* HfSiGe₂ [P4̄m2, #115]: DFT-PBE (remark: without LO-TO splitting) highest Γ-point phonon frequency 318 cm^-1